Computed values

DFT-HSE06 gives Bi1 Cs3 F6 [Fm-3m] a net moment of 0.0 μB per atom.
DFT-HSE06 gives vacancy-ordered double perovskite cesium hexachlorogermanate [Fm-3m] a net moment of 0.0 μB per atom.
DFT-r2SCAN gives CaNi2Si2 [I4/mmm] a net moment of 0.0 μB per atom.
r2SCAN+D4 predicts that Si2AsPCl2 [Pm] has a net moment of 0.0 μB per atom.
DFT-PBE predicts that Bi2 Li1 Pd2 Rh1 [P-3m1] has a net moment of 0.0 μB per atom.
r2SCAN+rVV10 predicts that BaPb2Br2F4 [I4/mmm] has a net moment of 0.0 μB per atom.
DFT-r2SCAN predicts that Sr3Ga2N2H [I4/mmm] has a net moment of 0.0 μB per atom.
r2SCAN+rVV10 gives niobium diantimonide [C2/m] a net moment of 0.0 μB per atom.
DFT-r2SCAN predicts that Ag1 Ge1 Mg2 [Fm-3m] has a net moment of 0.0 μB per atom.
DFT-r2SCAN gives Cu2 S2 Tl1 [I4/mmm] a net moment of 0.0 μB per atom.
DFT-r2SCAN predicts that Ag2 Au1 Lu3 O6 [C2/m] has a net moment of 0.0 μB per atom.
DFT-PBEsol predicts that Cu1 Si3 Th2 [P-6m2] has a net moment of 0.0 μB per atom.
r2SCAN+rVV10 predicts that gold(I) chloride [P42/ncm] has a net moment of 0.0 μB per atom.
DFT-r2SCAN gives Ge3 Lu5 [P63/mcm] a net moment of 0.0 μB per atom.
optB86b-vdW gives tetradymite-type Sb2Te2Se [R-3m] a net moment of 0.0 μB per atom.
DFT-r2SCAN predicts that Be1 Na1 Sb1 [P63/mmc] has a net moment of 0.0 μB per atom.
DFT-r2SCAN predicts that Cs1 Nb3 Sn5 [P6/mmm] has a net moment of 0.0 μB per atom.
r2SCAN+rVV10 predicts that I2 Li4 O6 Te2 [P21/c] has a net moment of 0.0 μB per atom.
r2SCAN+rVV10 predicts that Ca1 F6 Sn2 [P1] has a net moment of 0.0 μB per atom.
r2SCAN+rVV10 gives Ba2CdTe [Fm-3m] a net moment of 0.0 μB per atom.
DFT-r2SCAN predicts that Ba1 Hg1 S2 [Pmc21] has a net moment of 0.0 μB per atom.
DFT-HSE06 predicts that MgHF [Cmmm] has a net moment of 0.0 μB per atom.
DFT-r2SCAN predicts that Ti2TlC MAX phase has a net moment of 0.0 μB per atom.
DFT-r2SCAN predicts that Au4 Li2 Na1 [I4/mmm] has a net moment of 0.0 μB per atom.
DFT-HSE06 gives Na1 Sb1 Se2 [C2/c] a net moment of 0.0 μB per atom.
DFT-r2SCAN gives Lu1 O8 Tl1 W2 [P-3m1] a net moment of 0.0 μB per atom.
DFT-r2SCAN predicts that Ca2 Cu1 Zn1 [Amm2] has a net moment of 0.0 μB per atom.
r2SCAN+rVV10 gives GaBr3Cl6 [R-3] a net moment of 0.0 μB per atom.
r2SCAN+rVV10 predicts that Mo2 Si3 [I4/mmm] has a net moment of 0.0 μB per atom.
r2SCAN+rVV10 gives BiSnSe2Br [C2/m] a net moment of 0.0 μB per atom.
DFT-PBEsol gives Co1 Ge1 La1 [P4/nmm] (remark: the magnetic order is undecided) a net moment of 0.1 μB per atom.
DFT-r2SCAN gives AlB2-type beryllium diboride a net moment of 0.0 μB per atom.